PbB2O3F2 in P31m, Cu(i)^× center, 24-atom cell
functional: rMGGAC
total spin magnetic moment of the cell: 1 μB
max. atomic spin moment ms: 0.333 μB